Task: estimate the DFT (r2SCAN) result for 99Ru Mössbauer spectroscopy of Nb₁₄MoRu in Cmmm, No. 65.
Answer: isomer shift against Ru metal (Ru) 0.07 mm/s, quadrupole coupling (Ru) -0.12 mm/s, field gradient Vzz (Ru) -1.53 ×10²¹ V/m² and field gradient's asymmetry (Ru) 0.25

Task: estimate the r²SCAN+rVV10 shifted to the HSE06 gap result for CdOsBr₆ in C2/m, No. 12.
Answer: calculated onset above band gap 0.08 eV, onset of direct absorption at 10 per μm 2.27 eV, direct absorption at 589 nm 1.0 per μm and efficiency of an ideal solar cell 0.5 μm thick by direct absorption 23.9 %

Q: What does DFT (r2SCAN) give for CaZnHf₂N₄ in Cmcm, No. 63?
A: The energy above hull is 57 meV/atom, the cohesive energy is 5.87 eV/atom, the density is 8.61 g/cm³ and the formation energy with spin-orbit coupling is -1.436 eV/atom.

Q: What does DFT (r2SCAN) give for CaMg2Pd2Ge2 in R-3m?
A: The interband ε2 (0.5 eV) is 40, the interband ε2 (0.75 eV) is 35, the interband ε2 (1 eV) is 27, the interband ε2 (1.25 eV) is 17, the interband ε2 (1.5 eV) is 10 and the interband ε2 (2 eV) is 6.3.

Q: What does DFT (r2SCAN) give for Y₂CoGa₃ in Cm, No. 8 (remark: metallic, and in good metals electrons carry most of the heat)?
A: The electronic thermal conductivity by Wiedemann Franz at 300 K is 10 W/(m K), the bulk over shear modulus is 1.47, the longitudinal sound speed is 4.90 km/s, the transverse sound speed is 2.93 km/s, the mean sound speed is 3.24 km/s, the Debye temperature is 358 K and the minimum lattice thermal conductivity is 0.83 W/(m K).

Task: estimate the DFT (r2SCAN) result for Nb₂Ni₃Rh₃ in Pmmm, No. 47.
Answer: nearest neighbours (Nb–Rh) 2.63 Å, nearest neighbours (Ni–Ni) 2.63 Å and nearest neighbours (Ni–Rh) 2.63 Å

Q: What does DFT (r2SCAN) give for LaAl₂ in Imma, No. 74?
A: The mean Bader charge (La) is 1.18 e and the mean Bader charge (Al) is -0.59 e.

Q: What does DFT (r2SCAN) give for Y₄PdIn in F4̄3m, No. 216?
A: The states at the Fermi level per eV per atom of its element (Y 4d) is 1.04, the states at the Fermi level per eV per atom of its element (Pd 4d) is 0.12, the states at the Fermi level per eV per atom of its element (In 5s) is 0.019 and the states at the Fermi level per eV per atom of its element (In 5p) is 0.39.

Task: estimate the r²SCAN+U result for BaMn(CO₃)F₂ in P6₃/m, No. 176.
Answer: bulk modulus 66 GPa

Task: estimate the r²SCAN+rVV10 shifted to the HSE06 gap result for C15H15NO4S in P-1.
Answer: refractive index at 589 nm (at 55° from b) 1.69, refractive index at 589 nm (at 29° from a) 1.77 and refractive index at 589 nm (at 46° from b) 1.90

Q: What does DFT (r2SCAN) give for 121Sb Mössbauer spectroscopy of Nb₆PtSb in Pm3̄, No. 200?
A: The isomer shift against InSb (Sb) is 3.09 mm/s and the quadrupole coupling (Sb) is 0.00 mm/s.

Task: estimate the r²SCAN+rVV10 result for LaSe₃ in Cmcm, No. 63.
Answer: plasma frequency 6.30 eV, rms Fermi velocity 14.6 ×10⁵ m/s, resistivity times mean free path 18.1 ×10⁻¹⁶ Ω m², lowest plasma frequency 0.45 eV, highest plasma frequency 7.73 eV and resistivity times mean free path along best axis 12.1 ×10⁻¹⁶ Ω m²